We ran G0W0 from r2SCAN on Rb4CdCl6 (R-3c) and found that its calculated difference between the direct and fundamental G0W0 band gaps without excitonic effects is 0.12 eV.

When Sr3Ga4O9 (P-1) is calculated with G0W0 from r2SCAN, the calculated difference between the direct and fundamental G0W0 band gaps without excitonic effects is 0.06 eV.

We ran G0W0 from r2SCAN on Ruddlesden-Popper Sr2TiO4 and found that its calculated difference between the direct and fundamental G0W0 band gaps without excitonic effects is 0.29 eV.

When NASICON Na4Zr2Si3O12 is calculated with G0W0 from r2SCAN, the calculated difference between the direct and fundamental G0W0 band gaps without excitonic effects is 0.00 eV.

When Rb4OBr2 (I4/mmm) is calculated with G0W0 from r2SCAN, the calculated difference between the direct and fundamental G0W0 band gaps without excitonic effects is 0.00 eV.

We ran G0W0 from r2SCAN on CsAlS2 (P-43m) and found that its calculated difference between the direct and fundamental G0W0 band gaps without excitonic effects is 0.00 eV.

When Sr2BN2Cl (Pnma) is calculated with G0W0 from r2SCAN, the calculated difference between the direct and fundamental G0W0 band gaps without excitonic effects is 0.18 eV.

We ran G0W0 from r2SCAN on MgTi2N2Cl4 (C2/m) and found that its calculated difference between the direct and fundamental G0W0 band gaps without excitonic effects is 0.07 eV.